First-principles data

IGZO (InGaZnO4) (#10), fluorine interstitial defect paired with a hydrogen interstitial defect, no cation disorder, net spin moment per supercell 1 μB in charge state +1 and 0 μB in charge state 0 by HISS (remark: the same atoms are lower as another defect; this method missed its lab check) => charge-state transition level (1+/0) referenced to the VBM 1.02 eV, charge-state transition level (1+/0) under the CBM 3.03 eV
polar Pca2₁ phase of ZrO2 with 18.8 cat.% Al and compensating vacancies on 4.69% of O sites, fully relaxed, one Zr26Al6O61 special quasirandom structure (SQS), single-domain, x_1 along the long axis and x_3 along P, with P referenced to fluorite by r2SCAN+rVV10 (remark: the polar phase is strongly distorted; functionals disagree widely) => clamped-ion piezoelectric constant e33 0.42 C/m², e33^int -0.99 C/m²